Computed values

compound & space group & functional & volume [Å³ per atom] \\
\hline
VSnLi$_2$Br$_6$ & #146 & r2SCAN+U+rVV10 & 26 \\
Fr$_3$B$_{12}$H$_{12}$I & #166 & DFT-r2SCAN & 15 \\
GaPd$_4$La$_2$P$_3$ & #115 & DFT-r2SCAN & 18 \\
ZrULi$_2$O$_6$ & #146 & DFT-r2SCAN & 12 \\
HgTlRbCl$_4$ & #11 & r2SCAN+rVV10 & 31 \\
CoPdTe4 & P2/m & r2SCAN+rVV10 & 24 \\
CdCuTl$_2$Cl$_6$ & #87 & r2SCAN+rVV10 & 25 \\
Ag2Mg3(AsO4)3 & C2/c & DFT-r2SCAN & 12 \\